## TbGa3 [No. 194]
DFT (r2SCAN) results
intraband plasma frequency: 4.59 eV
square root of the mean-square Fermi velocity: 7.99 ×10⁵ m/s
ρλ: 19.7 ×10⁻¹⁶ Ω m²
minimum plasma frequency: 3.54 eV
maximum plasma frequency: 6.18 eV
ρλ along the most favorable axis: 11.3 ×10⁻¹⁶ Ω m²

## La3AgSiSe7 [No. 173]
r2SCAN+SOC results
spin-orbit-induced spin splitting in the valence band: 140 meV
spin-splitting parameter α of the valence band: 0.63 eV Å
conduction band spin-splitting energy: 0.00 meV

## YAgInSn [No. 47]
DFT (r2SCAN) results
average QTAIM atomic volume of Y: 16.4 Å³
average QTAIM atomic volume of Ag: 23.2 Å³
average QTAIM atomic volume of In: 24.8 Å³
average QTAIM atomic volume of Sn: 28.4 Å³

## Rh3Zn2Sn [No. 164]
DFT (r2SCAN) results
remark: metallic, and in good metals electrons carry most of the heat
electronic contribution to the thermal conductivity at 300 K (Wiedemann–Franz law): 160 W m-1 K-1
Pugh's ductility index (B/G): 2.34
P-wave velocity VP: 5.29 km s⁻¹
shear wave velocity: 2.76 km s⁻¹
average speed of sound: 3.09 km s⁻¹
θ_Debye: 378 K
minimum lattice thermal conductivity κ_min: 1.0 W m-1 K-1